First-principles data

vacant In site near the interface of HfO2 with In-terminated InAs(001), 1.0 Å into the InAs from interface 2, the lower cation-terminated (001) face of InAs against HfO2, at a site bonded to 2 As + 2 O by TASK (remark: one site in one model; one charge is only metastable; the defect moves or rebonds away from this site; the same calculation in HSE06 missed its lab check) → (+2/+1) charge transition level above the VBM of InAs -0.17 eV, (+1/0) charge transition level above the VBM of InAs 0.71 eV, (+1/-1) charge transition level above the VBM of InAs 0.67 eV, (0/-1) charge transition level above the VBM of InAs 0.64 eV